{"compound": "a free-standing (001) film of 6 cation layers cut from tetragonal (P42/nmc) ZrO2", "system": "indexed on a 3.6 × 3.6 × 5.2 Å cell, with 1 NH3 taken up on each face per 26 Å² cell", "method": "r²SCAN+rVV10", "remark": "not checked against measurements; the film left that phase as it relaxed, and what it became depends on the search", "mean bond length in cation plane 1 from each surface, averaged over both sides [Å]": 2.081, "mean bond length in cation plane 2 from each surface, averaged over both sides [Å]": 2.117, "mean bond length in cation plane 3 from each surface, averaged over both sides [Å]": 2.123}
{"compound": "a free-standing (100) film of 8 cation layers cut from rock salt (Fm-3m) GaN", "system": "2×2 cell, with 2 H2O taken up on each face per 36 Å² cell", "method": "r²SCAN+rVV10", "remark": "not checked against measurements; it may have no barrier to the lower form; only metastable", "mean bond length in cation plane 1 from each surface, averaged over both sides [Å]": 1.933, "mean bond length in cation plane 2 from each surface, averaged over both sides [Å]": 2.115, "mean bond length in cation plane 3 from each surface, averaged over both sides [Å]": 2.104, "mean bond length in cation plane 4 from each surface, averaged over both sides [Å]": 2.108}
{"compound": "β-Ga2O3 film (C2/m phase, (100) orientation, free-standing, 6 cation layers)", "system": "planes indexed in a 12.2 × 3.0 × 5.8 Å lattice, (2×1) surface mesh, loading of 5 H2O/35 Å² on each face", "method": "r²SCAN+rVV10", "remark": "not checked against measurements; some molecules are loosely bound and turn easily; sensitive to the arrangement of H", "mean metal–ligand bond distance ⟨d⟩ in metal layer 1 numbered from the termination with the higher vacuum level [Å]": 1.927, "mean metal–ligand bond distance ⟨d⟩ in metal layer 2 numbered from the termination with the higher vacuum level [Å]": 1.931, "mean metal–ligand bond distance ⟨d⟩ in metal layer 3 numbered from the termination with the higher vacuum level [Å]": 1.929, "mean metal–ligand bond distance ⟨d⟩ in metal layer 4 numbered from the termination with the higher vacuum level [Å]": 1.929, "mean metal–ligand bond distance ⟨d⟩ in metal layer 5 numbered from the termination with the higher vacuum level [Å]": 1.931, "mean metal–ligand bond distance ⟨d⟩ in metal layer 6 numbered from the termination with the higher vacuum level [Å]": 1.927}
{"compound": "freestanding HfO2 membrane with (-101) faces and 8 cation layers, derived from the monoclinic P21/c polymorph", "system": "H2O adsorbed on both faces, 5 per 35 Å² on each", "method": "r²SCAN+rVV10", "remark": "not checked against measurements", "mean bond length in cation plane 1 from each surface, averaged over both sides [Å]": 2.130, "mean bond length in cation plane 2 from each surface, averaged over both sides [Å]": 2.126, "mean bond length in cation plane 3 from each surface, averaged over both sides [Å]": 2.125, "mean bond length in cation plane 4 from each surface, averaged over both sides [Å]": 2.125}